Relaxed structures from a DFT study of these cases:
- a Si vacancy with added H near the interface of Si4O5N2 on Si(001)
- a Si vacancy near the interface of Si4O5N2 on Si(001)

They can include metastable forms and reference structures, such as a clean host or a free molecule. Learned potentials proposed many of the starting structures, and made any amorphous part.

A periodic cell (H7N22O54Si153, charge -1), relaxed in r2SCAN:
236
Lattice="11.5491 0 0 0 11.5491 0 -0.5436 -0.5228 28.8671" pbc="T T T"
O 10.901 7.302 0.132
O 3.311 11.325 0.335
O 0.414 11.359 0.307
Si 9.293 3.829 0.536
Si 10.317 11.412 0.51
O 5.135 6.031 0.596
Si 4.955 11.261 0.633
Si 2.174 3.57 0.691
Si 4.576 7.549 0.658
Si 5.154 3.28 0.833
Si 9.475 7.461 1.005
Si 2.283 7.596 1.039
Si 1.858 11.359 1.14
Si 9.582 1.792 1.812
O 5.594 8.085 1.813
Si 5.477 5.236 2.035
Si 9.584 9.582 1.982
Si 5.5 1.463 2.145
Si 1.821 5.536 2.059
Si 9.419 5.51 2.203
Si 1.86 1.83 2.263
Si 5.569 9.67 2.286
Si 1.845 9.434 2.403
Si 7.608 1.724 3.273
Si 11.374 1.861 3.429
Si 7.424 5.592 3.403
Si 11.427 5.564 3.443
Si 7.646 9.654 3.406
Si 3.686 5.566 3.535
Si 11.371 9.461 3.539
Si 3.727 1.724 3.66
Si 3.731 9.572 3.753
Si 7.542 7.6 4.708
Si 7.623 -0.062 4.837
Si 7.539 3.653 4.75
Si 11.395 7.502 4.832
Si 11.402 11.454 4.808
Si 3.75 3.688 4.946
Si 11.419 3.708 4.876
Si 3.747 7.522 4.896
Si 3.694 11.448 5.083
Si 9.521 -0.097 6.217
Si 9.463 3.711 6.182
Si 1.782 7.541 6.206
Si 9.451 7.54 6.154
Si 5.694 7.557 6.205
Si 1.715 -0.108 6.28
Si 1.792 3.688 6.26
Si 5.7 3.672 6.253
Si 5.713 11.434 6.261
Si 9.501 9.485 7.534
Si 1.787 1.788 7.644
Si 9.522 1.806 7.593
Si 1.805 5.637 7.6
Si 5.714 5.634 7.585
Si 9.48 5.641 7.561
Si 1.764 9.479 7.562
Si 5.683 9.48 7.583
Si 5.705 1.77 7.65
Si 3.76 5.644 8.943
Si -0.133 9.491 8.935
Si 3.71 9.498 8.897
Si 7.608 9.493 8.945
Si -0.121 1.79 8.993
Si 3.743 1.76 8.963
Si 7.638 1.776 8.999
Si 7.609 5.647 8.981
Si -0.131 5.65 8.95
Si -0.098 -0.155 10.347
Si 3.728 -0.172 10.322
Si -0.1 3.717 10.319
Si 3.758 3.694 10.296
Si 7.627 3.715 10.327
Si -0.096 7.598 10.313
Si 3.732 7.604 10.29
Si 7.628 7.592 10.327
Si 7.634 -0.161 10.362
Si 5.67 7.677 11.63
Si 1.831 -0.184 11.738
Si 5.661 -0.13 11.668
Si 1.836 3.689 11.668
Si 5.687 3.729 11.65
Si 9.548 3.7 11.689
Si 1.824 7.569 11.702
Si 9.561 7.608 11.7
Si 9.566 -0.204 11.757
Si 5.621 5.727 12.892
Si 5.617 1.797 13.02
Si 9.506 1.764 13.044
Si 1.837 5.602 13.021
Si 9.647 5.658 12.98
Si 1.801 1.773 13.069
Si 5.754 9.559 13.099
Si 9.652 9.439 13.216
Si 1.893 9.455 13.158
Si 7.615 5.81 14.076
Si -0.149 1.68 14.427
Si 7.544 1.757 14.365
Si 3.723 1.93 14.444
Si 3.776 5.779 14.351
Si -0.038 5.534 14.454
Si 3.875 9.472 14.498
Si 7.68 9.609 14.539
Si 0.056 9.212 14.657
Si 7.324 3.879 15.286
Si 3.835 -0.037 15.723
Si 7.71 7.553 15.658
Si -0.122 -0.269 15.804
Si -0.254 3.553 15.83
Si 3.566 3.929 15.809
Si 3.704 7.571 15.892
Si 7.705 0.015 16.027
Si 0.443 7.221 16.17
Si 9.082 3.832 16.714
Si 5.629 4.508 16.805
Si 9.731 7.026 16.828
Si 1.839 0.273 16.901
H 1.832 1.776 16.947
Si 5.799 6.87 16.882
Si 1.547 4.508 17.092
Si 5.649 0.082 17.23
N 9.281 5.383 17.41
Si 9.72 -0.097 17.473
O 0.973 8.174 17.736
O 8.336 2.76 17.795
O 5.457 10.236 18.136
N 5.666 1.431 18.402
O 6.099 4.03 18.363
O 9.503 10.146 18.436
O 6.202 7.03 18.495
N 9.776 7.516 18.533
O 10.198 1.056 18.577
Si 6.931 2.657 18.607
O 1.925 3.834 18.605
Si 1.701 8.924 18.871
Si 9.581 5.883 18.982
O 3.295 8.872 19.058
Si 1.856 0.132 19.218
Si 9.393 8.874 19.436
Si 4.423 10.044 19.37
N 3.563 -0.013 19.546
O 10.923 5.156 19.548
Si 4.55 1.397 19.75
N 1.1 10.19 19.82
N 1.004 1.525 19.894
Si 7.062 7.045 19.857
Si 1.885 3.038 20.009
N 7.796 8.621 20.03
Si 10.83 1.326 20.052
O 7.409 2.309 20.118
N 8.331 5.833 20.134
N 3.459 2.557 20.55
O 1.271 6.689 20.707
O 10.425 9.032 20.747
O 5.307 9.615 20.662
O 7.456 -0.351 20.758
O 10.106 2.498 20.923
Si 0.242 5.396 20.883
H 2.194 6.487 20.886
H 6.065 6.872 20.92
O 10.609 0.026 20.99
Si 6.916 9.692 21.006
O 1.175 4.061 21.109
Si -0.073 10.222 21.106
Si 7.019 1.153 21.207
N 5.341 1.183 21.32
Si 8.85 5.561 21.74
H 2.861 0.534 22.047
Si 3.846 1.62 22.039
N 10.583 5.745 22.063
Si 9.185 2.63 22.276
O 8.464 4.077 22.258
O 7.985 1.542 22.447
O 0.691 10.323 22.549
O 7.992 6.645 22.582
O 7.153 9.235 22.563
Si 7.129 7.793 23.308
O 5.552 7.373 23.383
O 3.912 2.043 23.62
O 10.105 2.473 23.59
Si 10.86 6.122 23.718
H 1.069 4.604 23.778
O 10.733 7.721 24.027
Si 1.018 10.86 24.076
N 0.785 5.434 24.286
O 3.176 8.086 24.331
O 2.505 -0.079 24.363
H 7.004 4.383 24.368
O 0.009 0.509 24.466
O 9.568 5.519 24.503
Si 4.648 7.51 24.713
Si 3.563 1.044 24.897
Si 10.499 1.642 24.914
N 7.762 7.76 24.908
N 0.833 9.469 25.061
N 7.034 4.969 25.191
Si 8.307 6.101 25.333
Si 10.86 8.738 25.294
O 4.905 0.291 25.406
O 4.529 6.045 25.435
O 9.746 9.898 25.409
Si 2.139 8.491 25.53
O 9.242 0.911 25.631
N 5.323 8.648 25.814
Si 1.287 5.527 25.942
O -0.433 2.713 25.952
Si 7.008 8.85 26.032
N 7.252 10.571 26.027
O 3.006 1.948 26.121
Si 5.675 5.16 26.206
O 1.749 7.057 26.184
Si 8.89 11.004 26.251
O 2.415 4.448 26.383
Si 5.91 -0.06 26.65
O 10.851 7.891 26.668
O 2.892 9.368 26.651
N 5.051 3.68 26.811
Si 3.359 3.282 27.015
N -0.056 5.228 26.987
N 8.811 6.18 26.951
Si 4.397 9.125 27.169
O 6.471 1.319 27.3
Si -0.423 3.578 27.321
O 6.252 6.052 27.446
Si 10.415 6.502 27.4
O 7.401 8.401 27.551
O 9.233 10.971 27.84
Si 6.035 2.76 27.948
N 5.06 10.561 27.865
Si 7.586 6.822 27.971
O 9.773 3.5 28.163
O 4.339 7.91 28.217
O 0.647 2.853 28.278
O 7.36 3.467 28.546
H 1.211 7.296 28.549
N 3.147 2.982 28.729

A periodic cell (H7N22O54Si153, charge +2, net moment 1 μB), relaxed in r2SCAN:
236
Lattice="11.5491 0 0 0 11.5491 0 -0.5436 -0.5228 28.8671" pbc="T T T"
O 10.902 7.29 0.118
O 3.306 11.328 0.329
O 0.408 11.361 0.312
Si 9.295 3.83 0.535
Si 10.312 11.415 0.504
O 5.152 6.035 0.6
Si 4.948 11.257 0.63
Si 2.185 3.572 0.688
Si 4.577 7.548 0.661
Si 5.17 3.287 0.831
Si 9.472 7.452 0.986
Si 2.282 7.604 1.037
Si 1.855 11.364 1.137
Si 9.571 1.793 1.811
O 5.571 8.089 1.836
Si 5.48 5.241 2.039
Si 9.569 9.58 1.967
Si 5.49 1.465 2.146
Si 1.813 5.542 2.052
Si 9.407 5.512 2.201
Si 1.855 1.835 2.264
Si 5.551 9.676 2.294
Si 1.839 9.442 2.406
Si 7.595 1.733 3.273
Si 11.361 1.87 3.424
Si 7.416 5.607 3.405
Si 11.415 5.572 3.434
Si 7.633 9.666 3.404
Si 3.676 5.574 3.531
Si 11.353 9.47 3.53
Si 3.718 1.734 3.663
Si 3.717 9.588 3.767
Si 7.519 3.666 4.747
Si 7.522 7.615 4.705
Si 11.378 -0.084 4.804
Si 7.601 -0.049 4.841
Si 11.374 7.511 4.821
Si 3.73 3.7 4.949
Si 11.396 3.719 4.87
Si 3.727 7.53 4.896
Si 3.676 -0.083 5.1
Si 9.429 7.551 6.143
Si 9.496 -0.083 6.22
Si 9.437 3.726 6.178
Si 1.755 7.553 6.197
Si 5.675 7.574 6.205
Si 1.684 -0.09 6.282
Si 5.696 -0.09 6.284
Si 1.764 3.706 6.255
Si 5.682 3.694 6.254
Si 9.474 9.491 7.524
Si 1.741 1.811 7.644
Si 9.483 1.827 7.594
Si 1.768 5.655 7.596
Si 5.688 5.655 7.59
Si 9.45 5.658 7.556
Si 1.729 9.49 7.553
Si 5.661 9.491 7.591
Si 5.681 1.811 7.675
Si -0.169 5.672 8.948
Si 3.722 5.67 8.935
Si -0.168 9.502 8.927
Si 3.672 9.512 8.886
Si 3.694 1.806 8.96
Si 7.619 1.81 9.034
Si 11.378 1.821 8.997
Si 7.584 5.669 8.987
Si 7.593 9.494 8.95
Si -0.155 -0.137 10.325
Si 3.691 -0.141 10.281
Si 3.688 3.741 10.308
Si -0.164 3.752 10.331
Si -0.142 7.615 10.315
Si 3.684 7.622 10.287
Si 7.613 -0.162 10.36
Si 7.611 3.766 10.368
Si 7.604 7.598 10.353
Si 5.619 -0.148 11.624
Si 5.63 3.727 11.634
Si 5.619 7.677 11.626
Si 1.786 -0.125 11.671
Si 1.751 3.759 11.692
Si 1.771 7.602 11.705
Si 9.543 7.626 11.74
Si 9.535 -0.184 11.774
Si 9.533 3.778 11.77
Si 5.56 5.713 12.87
Si 1.759 1.808 13.026
Si 5.616 1.765 12.96
Si 9.452 1.793 13.049
Si 1.702 5.674 13.091
Si 9.641 5.743 13.127
Si 1.851 9.534 13.085
Si 5.707 9.564 13.083
Si 9.6 9.458 13.246
Si 7.527 5.819 14.08
Si 3.717 1.83 14.338
Si 3.689 5.707 14.318
Si 7.488 1.743 14.37
Si -0.176 1.77 14.386
Si 3.794 9.507 14.449
Si 7.605 9.643 14.542
Si 0.063 9.39 14.636
Si -0.053 5.763 14.8
Si 7.287 3.872 15.272
Si 7.385 7.58 15.613
Si 3.788 -0.052 15.743
Si 3.681 3.772 15.696
Si -0.183 -0.133 15.806
Si 3.566 7.555 15.786
Si 11.216 3.595 15.866
Si 7.634 0.017 16.048
Si 1.086 7.66 16.12
Si 9.39 7.008 16.692
Si 8.988 3.797 16.755
Si 5.609 4.46 16.83
Si 1.79 0.156 16.943
H 1.842 1.77 16.974
Si 1.736 3.422 16.972
Si 5.607 6.825 16.974
Si 5.589 0.006 17.272
N 9.171 5.38 17.38
Si 9.663 -0.031 17.468
O 8.253 2.714 17.801
O 1.04 7.996 17.815
O 5.339 10.127 18.109
N 9.741 7.584 18.333
N 5.613 1.345 18.445
O 6.025 3.964 18.373
O 9.48 10.204 18.411
O 6.141 6.974 18.527
O 10.199 1.108 18.555
Si 6.858 2.592 18.639
O 2.002 3.65 18.563
Si 9.602 5.972 18.892
Si 1.644 8.521 19.206
O 3.264 8.695 19.195
Si 1.825 -0.011 19.29
Si 9.355 8.896 19.35
O 11.042 5.357 19.376
Si 4.369 9.913 19.404
N 3.524 -0.129 19.583
Si 4.524 1.278 19.816
N 1.08 10.025 19.85
N 1.008 1.461 19.927
Si 7.063 7.044 19.864
N 7.767 8.633 19.948
Si 1.922 2.965 20.048
Si 10.819 1.296 20.053
O 7.359 2.302 20.14
N 8.412 5.9 20.087
O 1.349 7.083 20.375
N 3.464 2.477 20.601
O 7.47 -0.351 20.739
O 10.381 8.967 20.674
O 5.321 9.571 20.665
Si 0.27 5.505 20.76
O 10.563 -0.037 20.922
O 10.142 2.49 20.918
O 1.28 4.242 20.944
H 6.102 6.831 20.944
Si 6.93 9.691 20.991
H 2.025 7.164 21.072
Si -0.126 10.161 21.109
Si 7.019 1.134 21.239
N 5.338 1.094 21.364
Si 8.916 5.621 21.705
N 10.688 5.834 21.983
H 2.877 0.467 22.085
Si 3.858 1.554 22.109
O 8.558 4.124 22.186
Si 9.213 2.649 22.278
O 8 1.575 22.445
O 8.04 6.695 22.515
O 7.207 9.238 22.529
O 0.63 10.295 22.546
Si 7.161 7.805 23.298
O 5.583 7.394 23.354
O 10.126 2.494 23.586
O 3.914 2.021 23.658
Si 10.91 6.144 23.703
H 1 4.53 23.828
O 10.776 7.735 23.999
Si 1.004 10.854 24.083
H 7.016 4.363 24.334
N 0.819 5.431 24.259
O 3.197 8.084 24.304
O 2.492 -0.086 24.358
O 0.001 0.514 24.437
O 9.577 5.529 24.4
Si 4.671 7.503 24.694
Si 3.555 1.015 24.939
Si 10.498 1.643 24.917
N 7.794 7.753 24.885
N 7.054 4.957 25.15
N 0.848 9.464 25.059
Si 8.331 6.083 25.299
Si 10.874 8.739 25.295
O 4.898 0.256 25.417
O 4.553 6.027 25.386
O 9.762 9.899 25.401
Si 2.165 8.49 25.517
O 9.235 0.907 25.607
N 5.346 8.626 25.807
Si 1.313 5.522 25.937
O -0.436 2.712 25.952
Si 7.029 8.837 26.021
N 7.26 10.558 26.017
O 3.001 1.926 26.15
Si 5.691 5.142 26.173
O 1.768 7.053 26.155
Si 8.895 11.002 26.244
O 2.435 4.437 26.359
O 10.864 7.874 26.65
O 2.92 9.36 26.636
Si 5.92 -0.078 26.658
N 5.064 3.667 26.792
N 8.837 6.151 26.912
Si 3.372 3.277 27.019
N -0.034 5.22 26.971
Si 4.42 9.107 27.168
O 6.476 1.306 27.296
Si -0.405 3.573 27.326
O 6.269 6.037 27.407
Si 10.432 6.487 27.388
O 7.438 8.377 27.529
O 9.239 10.982 27.83
Si 6.049 2.753 27.936
Si 7.606 6.794 27.938
N 5.076 10.541 27.873
O 9.808 3.517 28.193
O 4.356 7.894 28.215
O 0.677 2.842 28.261
O 7.381 3.462 28.515
H 1.205 7.313 28.548
N 3.163 2.997 28.734

A periodic cell (H7N22O54Si153, charge +2, net moment 1 μB), relaxed in HSE06:
236
Lattice="11.5491 0 0 0 11.5491 0 -0.5436 -0.5228 28.8671" pbc="T T T"
O 10.928 7.274 0.113
O 0.416 11.361 0.338
O 3.317 11.325 0.35
Si 10.324 11.412 0.528
Si 9.317 3.823 0.55
O 5.172 6.045 0.624
Si 4.957 11.255 0.635
Si 2.205 3.582 0.681
Si 4.596 7.553 0.686
Si 5.18 3.3 0.834
Si 9.501 7.444 0.973
Si 2.299 7.603 1.059
Si 1.867 11.365 1.151
Si 9.591 1.791 1.831
O 5.577 8.092 1.869
Si 9.589 9.57 1.975
Si 5.499 1.471 2.144
Si 5.491 5.246 2.055
Si 1.83 5.54 2.064
Si 9.419 5.514 2.208
Si 1.872 1.843 2.262
Si 5.562 9.681 2.308
Si 1.852 9.443 2.421
Si 7.606 1.734 3.275
Si 11.382 1.873 3.433
Si 7.431 5.608 3.417
Si 11.428 5.571 3.44
Si 7.651 9.664 3.406
Si 3.686 5.578 3.541
Si 11.367 9.468 3.542
Si 3.732 1.739 3.663
Si 3.729 9.594 3.778
Si 7.535 7.617 4.711
Si 11.395 -0.082 4.808
Si 7.617 -0.049 4.839
Si 7.532 3.663 4.752
Si 11.389 7.508 4.828
Si 11.41 3.721 4.878
Si 3.738 7.534 4.901
Si 3.741 3.703 4.95
Si 3.688 -0.075 5.103
Si 9.442 7.55 6.146
Si 9.511 -0.081 6.219
Si 9.449 3.724 6.182
Si 1.769 7.553 6.203
Si 5.686 7.575 6.207
Si 1.7 -0.087 6.286
Si 5.712 -0.089 6.277
Si 1.778 3.707 6.258
Si 5.691 3.695 6.253
Si 9.487 9.492 7.521
Si 1.758 1.814 7.646
Si 9.499 1.824 7.596
Si 1.782 5.655 7.599
Si 5.695 5.655 7.586
Si 9.46 5.656 7.557
Si 1.744 9.492 7.553
Si 5.67 9.496 7.586
Si 5.691 1.809 7.664
Si -0.158 5.67 8.945
Si 3.735 5.667 8.938
Si -0.156 9.506 8.922
Si 3.686 9.517 8.886
Si 7.601 9.497 8.94
Si -0.152 1.819 8.996
Si 3.714 1.798 8.961
Si 7.622 1.815 9.019
Si 7.589 5.669 8.98
Si 7.604 -0.152 10.337
Si -0.139 -0.139 10.325
Si 3.692 -0.145 10.293
Si -0.138 3.75 10.326
Si 3.722 3.732 10.304
Si -0.133 7.617 10.305
Si 3.696 7.626 10.28
Si 7.603 7.6 10.339
Si 7.624 3.766 10.357
Si 5.625 -0.144 11.625
Si 5.659 3.73 11.644
Si 5.624 7.682 11.626
Si 9.521 -0.153 11.731
Si 1.79 -0.147 11.698
Si 1.788 3.73 11.675
Si 9.546 3.775 11.747
Si 1.782 7.6 11.689
Si 9.54 7.635 11.714
Si 5.607 5.727 12.88
Si 1.762 1.798 13.039
Si 5.632 1.765 12.964
Si 9.456 1.799 13.038
Si 1.794 5.654 13.037
Si 9.669 5.743 13.086
Si 1.833 9.498 13.113
Si 5.683 9.563 13.087
Si 9.533 9.499 13.177
Si 7.584 5.829 14.088
Si 3.73 1.826 14.334
Si 3.733 5.711 14.336
Si 7.507 1.74 14.374
Si -0.19 1.77 14.395
Si 3.774 9.509 14.483
Si 7.584 9.665 14.534
Si 0.038 5.673 14.63
Si -0.05 9.454 14.552
Si 7.308 3.875 15.259
Si 7.506 7.605 15.625
Si 3.762 -0.043 15.746
Si 3.703 3.767 15.681
Si -0.236 -0.129 15.817
Si 11.219 3.614 15.848
Si 3.849 7.543 15.798
Si 7.607 0.015 16.062
Si 0.128 7.66 16.135
Si 8.989 3.859 16.757
Si 5.633 4.447 16.814
Si 9.464 7.101 16.765
Si 1.753 0.148 16.935
H 1.801 1.76 16.922
Si 1.747 3.413 16.944
Si 5.764 6.792 16.969
Si 5.55 -0.002 17.28
N 9.171 5.466 17.39
Si 9.619 -0.063 17.509
O 0.896 8.042 17.677
O 8.261 2.776 17.808
O 5.293 10.119 18.099
N 5.59 1.339 18.434
O 6.011 3.943 18.357
O 9.416 10.155 18.447
O 2.021 3.625 18.52
O 6.186 6.941 18.543
H 10.827 7.764 18.46
O 10.152 1.068 18.585
Si 6.85 2.58 18.627
N 9.816 7.597 18.553
Si 9.559 5.873 18.966
O 3.17 8.693 19.072
Si 1.553 8.404 19.192
Si 1.772 -0.033 19.285
O 10.971 5.248 19.395
Si 4.276 9.881 19.361
Si 9.263 8.969 19.535
N 3.477 -0.135 19.554
Si 4.484 1.268 19.804
N 1.022 9.991 19.819
N 0.987 1.48 19.897
Si 7.015 6.99 19.933
Si 1.902 3.007 20.036
N 7.69 8.6 20.012
Si 10.812 1.303 20.068
O 7.354 2.26 20.113
N 8.365 5.862 20.125
O 1.147 7.094 20.159
N 3.437 2.474 20.588
O 5.223 9.538 20.633
Si 0.356 5.68 20.663
O 10.302 9.043 20.801
O 7.401 11.162 20.758
O 10.113 2.48 20.924
O 1.302 4.327 20.867
O 10.589 -0.018 20.954
H 6.016 6.771 20.975
Si 6.808 9.676 21.019
Si -0.101 10.179 21.142
Si 6.986 1.121 21.232
N 5.305 1.091 21.341
Si 8.967 5.632 21.746
N 10.726 5.902 21.941
H 2.848 0.481 22.085
Si 3.834 1.563 22.096
O 8.59 4.134 22.211
Si 9.201 2.641 22.287
O 7.963 1.586 22.427
O 8.039 6.726 22.488
O 7.1 9.234 22.549
O 0.667 10.326 22.563
Si 7.14 7.793 23.306
O 5.58 7.343 23.376
O 3.931 2.02 23.645
O 10.1 2.441 23.594
H 1.196 4.707 23.698
Si 10.947 6.187 23.661
O 10.787 7.765 24.012
Si 1.029 10.861 24.105
H 7.038 4.375 24.331
N 0.828 5.463 24.259
O 9.594 5.573 24.343
O 3.212 8.071 24.337
O 2.512 -0.07 24.367
O 0.017 0.508 24.476
Si 4.678 7.483 24.716
Si 3.581 1.024 24.935
Si 10.497 1.625 24.934
N 7.798 7.759 24.879
N 7.087 4.965 25.147
N 0.875 9.469 25.077
Si 8.362 6.098 25.276
Si 10.9 8.746 25.313
O 4.916 0.257 25.419
O 4.579 6.015 25.418
O 9.777 9.889 25.445
Si 2.181 8.48 25.539
O 9.243 0.889 25.634
N 5.358 8.614 25.821
Si 1.33 5.521 25.926
O -0.458 2.705 25.966
Si 7.039 8.833 26.025
N 7.27 10.552 26.036
O 3.041 1.939 26.146
Si 5.731 5.138 26.182
O 1.791 7.046 26.186
O 2.456 4.438 26.347
Si 8.904 10.991 26.276
Si 5.925 -0.084 26.664
O 10.905 7.875 26.663
O 2.935 9.345 26.662
N 5.096 3.668 26.801
N 8.874 6.161 26.888
Si 3.398 3.289 27.013
N -0.015 5.214 26.957
Si 4.436 9.098 27.182
O 6.471 1.296 27.311
Si -0.393 3.575 27.328
O 6.312 6.018 27.424
Si 10.464 6.486 27.381
O 7.46 8.368 27.525
Si 6.065 2.747 27.945
Si 7.647 6.79 27.922
N 5.084 10.537 27.882
O 9.238 10.978 27.863
O 9.84 3.539 28.229
O 4.383 7.902 28.248
O 0.696 2.852 28.26
O 7.408 3.425 28.53
H 1.223 7.305 28.571
N 3.182 3.014 28.731

A periodic cell (H7N22O54Si153, charge +1), relaxed in HSE06:
236
Lattice="11.5491 0 0 0 11.5491 0 -0.5436 -0.5228 28.8671" pbc="T T T"
O 10.917 7.29 0.16
O 3.31 11.32 0.346
O 0.401 11.352 0.327
Si 10.31 11.419 0.517
Si 9.304 3.837 0.584
O 5.158 6.03 0.613
Si 4.95 11.248 0.635
Si 2.202 3.565 0.661
Si 4.581 7.539 0.677
Si 5.19 3.293 0.832
Si 9.477 7.448 0.999
Si 2.282 7.585 1.042
Si 1.853 11.351 1.137
Si 9.575 1.788 1.829
O 5.558 8.072 1.865
Si 1.805 5.522 2.042
Si 9.565 9.576 1.97
Si 5.49 1.462 2.137
Si 5.474 5.239 2.051
Si 1.852 1.83 2.243
Si 9.384 5.519 2.233
Si 5.541 9.664 2.3
Si 1.828 9.425 2.398
Si 7.591 1.718 3.266
Si 11.367 1.858 3.423
Si 7.398 5.603 3.424
Si 11.41 5.556 3.434
Si 7.628 9.65 3.393
Si 3.657 5.56 3.522
Si 11.347 9.453 3.526
Si 3.711 1.723 3.641
Si 3.7 9.57 3.756
Si 7.508 3.647 4.735
Si 7.509 7.608 4.705
Si 7.594 -0.068 4.82
Si 11.367 7.493 4.817
Si 11.375 11.447 4.792
Si 3.715 3.684 4.926
Si 11.388 3.702 4.868
Si 3.71 7.512 4.883
Si 3.659 11.451 5.069
Si 9.416 7.526 6.133
Si 9.485 -0.111 6.196
Si 1.758 3.681 6.241
Si 5.663 3.671 6.222
Si 9.421 3.699 6.164
Si 1.747 7.531 6.189
Si 5.656 7.552 6.186
Si 5.681 11.425 6.233
Si 1.679 -0.114 6.262
Si 9.428 5.628 7.54
Si 1.723 9.47 7.536
Si 9.456 9.467 7.505
Si 1.737 1.782 7.619
Si 5.658 1.77 7.603
Si 9.459 1.791 7.567
Si 1.759 5.627 7.58
Si 5.668 5.625 7.555
Si 5.638 9.473 7.554
Si 3.706 1.755 8.912
Si 11.364 1.78 8.947
Si 3.716 5.633 8.911
Si 11.364 5.634 8.919
Si 3.667 9.489 8.864
Si 7.559 9.468 8.913
Si 11.367 9.478 8.896
Si 7.564 1.764 8.968
Si 7.551 5.63 8.957
Si -0.174 -0.162 10.29
Si 3.689 -0.169 10.264
Si 7.55 -0.183 10.311
Si -0.172 3.697 10.279
Si 3.716 3.677 10.251
Si 7.558 3.698 10.302
Si -0.161 7.584 10.27
Si 3.678 7.593 10.251
Si 7.552 7.569 10.305
Si 1.775 -0.163 11.631
Si 5.595 -0.187 11.645
Si 1.781 3.645 11.588
Si 5.622 3.688 11.635
Si 1.762 7.56 11.644
Si 5.589 7.649 11.622
Si 9.472 -0.178 11.682
Si 9.477 3.679 11.655
Si 9.493 7.601 11.65
Si 1.774 5.557 12.914
Si 9.544 5.644 12.924
Si 5.563 5.69 12.876
Si 5.615 1.734 12.98
Si 1.759 1.75 13.01
Si 9.436 1.751 13.026
Si 1.813 9.496 13.027
Si 5.641 9.512 13.118
Si 9.469 9.48 13.102
Si 7.543 5.811 14.067
Si -0.1 5.481 14.324
Si 3.667 5.626 14.291
Si -0.183 1.681 14.37
Si 7.499 1.739 14.388
Si 3.708 1.77 14.351
Si -0.1 9.416 14.396
Si 3.698 9.473 14.48
Si 7.572 9.615 14.536
Si 7.333 3.886 15.285
Si 0.22 7.414 15.601
Si 7.564 7.552 15.642
Si 3.699 3.717 15.693
Si -0.194 -0.223 15.796
Si 3.748 -0.09 15.792
Si 11.221 3.554 15.776
Si 3.437 7.469 15.753
Si 7.628 -0.003 16.056
O 1.805 7.395 16.213
Si 9.053 3.891 16.762
Si 5.631 4.466 16.811
Si 9.66 7.12 16.799
Si 1.733 3.391 16.95
Si 1.75 0.096 17.021
H 1.739 1.723 16.974
Si 5.66 6.837 16.973
Si 5.581 -0.011 17.303
N 9.362 5.455 17.396
Si 9.676 -0.035 17.487
O 8.306 2.794 17.791
O 5.339 10.134 18.169
O 6.042 3.964 18.348
N 5.643 1.365 18.424
H 1.109 8.155 18.351
O 10.251 1.12 18.536
O 1.981 3.64 18.529
O 6.254 6.961 18.506
N 9.837 7.64 18.456
O 9.483 10.228 18.451
Si 6.901 2.61 18.612
Si 9.708 6.006 18.96
Si 1.841 -0.005 19.419
O 3.315 8.72 19.404
Si 9.393 8.945 19.44
O 11.122 5.41 19.465
Si 4.388 9.944 19.494
N 3.557 -0.077 19.589
Si 1.704 8.46 19.647
Si 4.548 1.331 19.801
Si 7.127 7.052 19.879
Si 10.849 1.348 20.049
N 1.034 1.513 19.957
N 7.795 8.657 19.992
O 7.406 2.3 20.102
Si 1.932 3.044 20.064
N 8.477 5.918 20.114
N 1.178 10.085 20.124
N 3.487 2.524 20.587
O 1.331 7.127 20.591
O 5.37 9.658 20.742
O 7.517 -0.324 20.796
Si 0.44 5.724 20.799
O 10.37 9.077 20.777
O 10.57 0.042 20.94
O 10.148 2.534 20.898
O 1.355 4.331 20.942
H 6.135 6.833 20.932
Si 6.972 9.72 21.043
Si 7.05 1.171 21.233
Si -0.131 10.254 21.23
N 5.37 1.159 21.341
Si 9.012 5.654 21.733
N 10.754 5.894 22.021
H 2.913 0.512 22.087
Si 3.89 1.605 22.09
O 8.63 4.162 22.225
Si 9.254 2.678 22.274
O 8.006 1.645 22.44
O 8.082 6.706 22.536
O 7.257 9.254 22.574
O 0.498 10.416 22.714
Si 7.203 7.81 23.314
O 5.622 7.413 23.374
O 10.168 2.434 23.57
O 3.964 2.04 23.652
Si 10.959 6.182 23.72
H 1.225 4.715 23.751
O 10.81 7.762 24.081
Si 1.003 10.914 24.203
H 7.071 4.388 24.343
N 0.851 5.467 24.311
O 2.511 -0.043 24.372
O 9.631 5.559 24.429
O 3.227 8.09 24.35
O 0.06 0.577 24.677
Si 4.703 7.508 24.704
Si 3.589 1.045 24.93
N 7.823 7.759 24.909
Si 10.475 1.678 24.966
N 0.885 9.495 25.142
N 7.11 4.964 25.17
Si 8.38 6.102 25.311
O 4.912 0.263 25.431
O 4.606 6.029 25.391
Si 10.912 8.765 25.359
O 9.79 9.918 25.455
O 9.201 0.921 25.614
Si 2.199 8.502 25.557
N 5.375 8.619 25.833
O 10.974 2.802 25.996
Si 1.345 5.55 25.967
Si 7.055 8.836 26.038
N 7.271 10.557 26.038
O 3.046 1.966 26.137
Si 5.742 5.15 26.179
O 1.804 7.077 26.216
Si 8.899 11.018 26.264
O 2.475 4.472 26.39
Si 5.927 -0.083 26.667
O 10.895 7.919 26.727
O 2.962 9.369 26.672
N 5.104 3.681 26.806
N 8.879 6.172 26.93
Si 3.409 3.301 27.02
N 0.005 5.259 27.012
Si 4.456 9.098 27.19
O 6.471 1.299 27.312
Si -0.401 3.626 27.366
O 6.309 6.032 27.428
Si 10.465 6.517 27.425
O 7.46 8.382 27.548
Si 6.077 2.754 27.939
Si 7.639 6.801 27.942
N 5.098 10.537 27.894
O 9.23 11.018 27.854
O 0.717 2.845 28.218
O 4.381 7.897 28.25
O 9.889 3.613 28.343
O 7.434 3.422 28.502
H 1.217 7.295 28.554
N 3.19 3.001 28.733
